Simulation summary

According to LDA, α-quartz SiO2 ((11-20) plane strained biaxially by +3%, remaining dimensions unchanged) has an energy relative to the unstrained structure of 7.325 meV per atom and a ⟨σ∥⟩ (tension positive) of 3.094 GPa.

At the PBE+D3(BJ) level, zinc-blende GaAs (F-43m) (-4.5% uniaxial strain along [111], other dimensions held) shows an energy relative to the unstrained structure of 21.21 meV per atom and a uniaxial stress σ (positive in tension) of -6.704 GPa.

At the PBE level, a free-standing 2D crystal of GeBiSbTe4 (+1.2% in-plane biaxial strain) shows an energy relative to the unstrained structure of 1.854 meV per atom and an average in-plane stress (tensile positive) of 1.177 N/m.

At the PBE level, CuAu-ordered Ga2AsP (P-4m2, No. 115) ((001) plane strained biaxially by +2%) shows an energy relative to the unstrained structure of 6.002 meV per atom and a ⟨σ∥⟩ (tension positive) of 2.230 GPa.